formula, symmetry, system, method, computed Eg [eV]
Ti2Al2BaO8(10-11) surface, P-3, 12.3 Å film, r²SCAN+D3(BJ), 4.79
SnTa4C2P(11-20) surface, P-6m2, 4.9 Å film, HSE06 hybrid DFT, 0.00